Computed values

rock-salt MgO with 4 Be for Mg in 16 formula units, one quasi-random cell, (001) film clamped to the lattice of NbN, space group P1 by r2SCAN+rVV10 (remark: not checked against measurements; the rock-salt cell is far from its ideal form) -> VBM O fraction 0.97, proportion of the conduction band edge derived from oxygen states 0.53, proportion of the conduction band edge derived from magnesium states 0.37, proportion of the conduction band edge derived from beryllium states 0.10
monoclinic ZrO$_2$, tungsten on the zirconium site (WZr), most favourable atomic arrangement for each defect charge by DFT-r2SCAN (remark: not checked against measurements) -> (2+/1+) defect level above the top of the valence band 2.38 eV, shift per unit pressure of the (+2/+1) defect level measured from the valence band edge, E$_T$ − E$_V$ 7 meV/GPa, shift per unit pressure of the (+2/+1) trap depth measured from the conduction band edge, E$_C$ − E$_T$ -7 meV/GPa